We ran r2SCAN+rVV10 on MgIn2Se4 in R-3m and found that its energy above hull is 0.0 meV/atom, its cohesive energy is 3.47 eV/atom and its density is 4.98 g/cm³.
When Na2GeO3 in Cmc21 is calculated with DFT (r2SCAN), the powder d is 0.17 pm/V, the largest d with pump and harmonic polarised alike is 0.29 pm/V and the Miller ratio is 0.044 pm/V.
We ran hybrid DFT (HSE06) on the In 3d5/2 core level of In2LaPd in Cmcm and found that its binding energy from the Fermi level is 441.05 eV.
We ran HSE06 with spin–orbit coupling on electrons in ordered Hg0.25Cd0.75O in Pmn21 and found that its Seebeck coefficient at 300 K (doping 1e+18 per cm³) is -226 μV/K, its Seebeck coefficient at 300 K (doping 1e+19 per cm³) is -79 μV/K and its Seebeck coefficient at 300 K (doping 1e+20 per cm³) is -26 μV/K.
We ran DFT (r2SCAN) on Rb2Cu2TiS4 in P42/mcm and found that its rms displacement at 298 K (Rb, c) is 0.138 Å, its rms displacement at 298 K (Rb, perpendicular to c) is 0.136 Å, its rms displacement at 298 K (Cu, c) is 0.134 Å, its rms displacement at 298 K (Cu, perpendicular to c) is 0.113 Å, its rms displacement at 298 K (Ti, c) is 0.097 Å and its rms displacement at 298 K (Ti, perpendicular to c) is 0.082 Å.
When electrons in Ag2CdGa2S8Zn3 in P1 is calculated with r2SCAN with spin–orbit coupling, the Seebeck coefficient at 900 K (doping 1e+18 per cm³) is -428 μV/K, the Seebeck coefficient at 900 K (doping 1e+19 per cm³) is -236 μV/K and the Seebeck coefficient at 900 K (doping 1e+20 per cm³) is -87 μV/K.
When orthorhombic Sb2Se3 is calculated with r2SCAN+rVV10, the mean phonon frequency (Sb) is 99 cm-1 and the mean phonon frequency (Se) is 127 cm-1.
When ordered Hg0.5Zn0.5Te in Pmn21 (300 K) is calculated with r2SCAN+rVV10, the frequency below which heat is carried in 100 nm grains (50%) is 41 cm-1 and the frequency below which heat is carried in 100 nm grains (90%) is 84 cm-1.
We ran HSE06 with spin–orbit coupling on holes in Ba5BiO2Sb in P4/mmm and found that its Seebeck coefficient at 300 K (doping 1e+18 per cm³) is 318 μV/K, its Seebeck coefficient at 300 K (doping 1e+19 per cm³) is 155 μV/K, its Seebeck coefficient at 300 K (doping 1e+20 per cm³) is 68 μV/K and its Seebeck coefficient at 300 K (doping 1e+21 per cm³) is 26 μV/K.
We ran DFT (r2SCAN) on WC-type NNb (300 K) (remark: metallic, and in good metals electrons carry most of the heat; the lattice part leaves out scattering by electrons, so may be too high) and found that its electronic thermal conductivity by Wiedemann Franz at 300 K (PBEsol) is 24 W/(m K), its lattice thermal conductivity (a) is 180 W/(m K), its lattice thermal conductivity (b) is 180 W/(m K) and its lattice thermal conductivity (c) is 200 W/(m K). In the lab, NNb (cubic, Fm-3m) shows a thermal conductivity of 4.3 W/(m K). In the lab, NNb (phase not stated) shows a thermal conductivity of 4.2 W/(m K) (approximate value).
When holes in BaCaSn in Pnma is calculated with r2SCAN with spin–orbit coupling (remark: The undoped crystal's own electrons and holes change the coefficient by 10 μV/K or more up to 10¹⁹ per cm³ at 600 K and up to 10²⁰ at 900 K, and the second set's often at heavier doping and lower temperature too. Those values, of which some even have their sign reversed, hang on the gap, and on giving electrons and holes the same relaxation time. r2SCAN usually makes a gap too narrow. HSE06 gives these bands a gap of 0.57 eV), the Seebeck coefficient at 900 K (doping 1e+18 per cm³) is -162 μV/K, the Seebeck coefficient at 900 K (doping 1e+19 per cm³) is 20 μV/K, the Seebeck coefficient at 900 K (doping 1e+20 per cm³) is 290 μV/K and the Seebeck coefficient at 900 K (doping 1e+21 per cm³) is 132 μV/K.
When As4SiSnZn2 in I-42m (600 K) is calculated with DFT (r2SCAN), the lattice thermal conductivity (a) is 8.1 W/(m K), the lattice thermal conductivity (b) is 8.1 W/(m K) and the lattice thermal conductivity (c) is 6.6 W/(m K).
When CoO6TeZn in P-31c (600 K) is calculated with r2SCAN+U, the lattice thermal conductivity is 3.1 W/(m K), the isotopically pure lattice thermal conductivity is 3.1 W/(m K), the lattice thermal conductivity in 100 nm grains is 2.6 W/(m K), the lattice thermal diffusivity is 0.86 mm²/s, the isochoric heat capacity is 3.60 MJ/(m³ K) and the heat capacity weighted anharmonic linewidth percent of frequency is 4.3.
When Cs4Mg3H10 in Cmce is calculated with DFT (r2SCAN), the rms displacement at 298 K (H, a) is 0.181 Å, the rms displacement at 298 K (H, b) is 0.178 Å and the rms displacement at 298 K (H, c) is 0.185 Å.
When Ge3Hf5 in P63/mcm is calculated with DFT (r2SCAN), the percent change of axes for 1 percent of volume (a) is 0.31 and the percent change of axes for 1 percent of volume (c) is 0.38.
We ran r2SCAN with spin–orbit coupling on electrons in Ca2GePd2 in Fdd2 (remark: The undoped crystal's own electrons and holes change the coefficient by 10 μV/K or more up to 10²¹ per cm³ at 300 K, up to 10²¹ at 600 K and up to 10²¹ at 900 K, and the second set's often at heavier doping and lower temperature too. Those values hang on the overlap, and on giving electrons and holes the same relaxation time. HSE06 gives these bands no gap) and found that its Seebeck coefficient at 900 K (doping 1e+18 per cm³) is -1 μV/K, its Seebeck coefficient at 900 K (doping 1e+19 per cm³) is -1 μV/K, its Seebeck coefficient at 900 K (doping 1e+20 per cm³) is -4 μV/K and its Seebeck coefficient at 900 K (doping 1e+21 per cm³) is -24 μV/K.
We ran HSE06 with spin–orbit coupling on electrons in Ni2In-type CaF2 and found that its highest power factor over relaxation time (300 K) is 3.5 ×10¹⁰ W/(m K² s), its highest power factor over relaxation time (600 K) is 9.7 ×10¹⁰ W/(m K² s) and its highest power factor over relaxation time (900 K) is 17 ×10¹⁰ W/(m K² s).
We ran r2SCAN with spin–orbit coupling on holes in ordered AlAs0.5P0.5 in I-42d and found that its Seebeck coefficient at 900 K (doping 1e+18 per cm³) is 720 μV/K, its Seebeck coefficient at 900 K (doping 1e+19 per cm³) is 522 μV/K, its Seebeck coefficient at 900 K (doping 1e+20 per cm³) is 328 μV/K and its Seebeck coefficient at 900 K (doping 1e+21 per cm³) is 152 μV/K.
We ran r2SCAN+U on MgO8V3 in Cm (remark: has imaginary modes) and found that its most imaginary phonon frequency is -343 cm-1, its highest phonon frequency is 1059 cm-1 and its highest longitudinal phonon frequency at gamma is 1054 cm-1.
When AsCV2 MAX phase is calculated with DFT (r2SCAN), the highest phonon energy is 80 meV.
We ran DFT (r2SCAN) on Al3GaN4 in Pmn21 and found that its strongest infrared line is 600 cm-1, its strongest infrared line's intensity is 2301 km/mol, its total infrared intensity is 8108 km/mol and its highest polar longitudinal frequency is 888 cm-1.
When Ga2Se4Sr in Cccm (300 K) is calculated with r2SCAN+rVV10, the frequency below which heat is carried in 100 nm grains (50%) is 49 cm-1 and the frequency below which heat is carried in 100 nm grains (90%) is 143 cm-1.
When hexagonal GaInO3 (600 K) is calculated with DFT (r2SCAN), the lattice thermal conductivity (a) is 11 W/(m K), the lattice thermal conductivity (b) is 11 W/(m K) and the lattice thermal conductivity (c) is 10 W/(m K).
When ScSe2 in C2/m (600 K) is calculated with DFT (r2SCAN), the lattice thermal conductivity within one 100 nm grain (a) is 0.91 W/(m K), the lattice thermal conductivity within one 100 nm grain (b) is 2.9 W/(m K) and the lattice thermal conductivity within one 100 nm grain (c) is 2.7 W/(m K).